rev-vdW-DF2 predicts that the reaction Al(CH3)2Cl* → Al(CH3)Cl* + CH3* on Al/Ir-terminated IrAl(110) precovered with 9.8 F per nm² (1.02 nm² cell) (remark: this method missed its lab check on clean surfaces' barriers; the surface itself rearranges; the layer rearranges into a higher form than its reference, and a lower one may exist; an adsorbed state may be short-lived; it may split as it lands; the layer has a lower arrangement that the search missed; the barrier may be too high, as the path starts above the reactants' lowest state; the saddle has no imaginary mode on a rigid slab; the search may have missed a lower arrangement of the layer; may include a further rebuilding of the surface; an earlier saddle may be higher; further bonds break past the saddle) has a reaction barrier measured from the adsorbed reactant of 0.48 eV.

PBEsol gives Mn interstitial migration in C-type yttria (path: the lowest for long-range travel, charge +2) (remark: a rival form or path lies close; the supercell may bias an open shell's anisotropy; not checked against measurements) a lowest eigenvalue of the saddle-point elastic dipole tensor relative to the orientation-averaged ground state (positive for lattice expansion) of -8.4 eV, an intermediate principal value of the saddle-point elastic dipole tensor relative to the orientation-averaged ground state (positive = expansive) of 1.2 eV and a highest principal value of the activation elastic dipole tensor (saddle point minus orientation-averaged ground state, positive for expansion) of 3.6 eV.

rev-vdW-DF2 predicts that subsurface interstitial N under the Mo(100) surface (1.3 N atoms/nm², most stable site 2.15 to 4.3 Å deep) (remark: this method missed its lab check on pure metals; reference state: run without spin, though it may be magnetic) has an E − E(N on surface) of 2.57 eV.

r²SCAN gives calcium-doped P6₃mc ZnO with 1.39% substitution on the zinc sublattice (5.9×10²⁰ dopant atoms/cm³) (periodic array of neutral dopants, at the undoped r2SCAN lattice, no spin-orbit coupling) (remark: not checked against measurements) a free carriers per dopant in the host bands of 0.00.

r2SCAN+rVV10 predicts that the band of the C-H stretch of CH bonded to Al and two C (mixed with the C-H stretch of CH bonded to two C; one mode per cell) at the reacting site after the step RuCp2 → Ru(C5H5)* + C5H5* on clean Al(111) (1.1 nm² cell) (remark: such values missed their lab check in r2SCAN+rVV10; the product may have lower forms) has a wave number (harmonic) of 3161 cm-1, a Morse estimate of the anharmonic vibrational wave number of 3034 cm-1 and a harmonic frequency with H replaced by D of 2330 cm-1.

DD-RSH-CAM gives Ir on the Ga site (IrGa) in Ga7AlAs8 (gallium aluminum arsenide) (space group F-43m) (an ordered alloy, on the 4a site with 4 As neighbours at a mean 2.46 Å) (remark: a charge may not be stable) a highest stable defect charge state of 2 e and a lowest thermodynamically stable charge state of -2 e.

r2SCAN on HSE06 geometries predicts that Pt on the Al site (PtAl) in α-aluminum oxide (space group R-3c) (charge 0, spin 1/2, about C1 symmetry, nucleus: Pt with 6 O at 2.00 to 2.19 Å, part of the defect and with the most spin) (remark: transition-metal guests' couplings missed their lab check; much of the isotropic part may be the PAW potential's error; the orbital term is left out, and may be large; in a test radical the isotropic part was over 25% off the all-electron value) has an isotropic ¹⁹⁵Pt hyperfine coupling constant A_iso of -373 MHz.

HSE06 predicts that substitutional Ag (AgC) in diamond (carbon) (net spin 1 μB at charge +2 and 2 μB at charge +1) (remark: the spin is unsure; such energies were too low in their lab check) has a vertical transition energy for radiative electron capture, initial charge state +2 of 4.72 eV, a vertical photoionization energy for electron emission from charge state +1 of 5.08 eV, a vertical transition energy for radiative hole capture, initial charge state +1 of 0.22 eV and a Franck-Condon photoionization energy for hole release from charge +2 of 0.57 eV.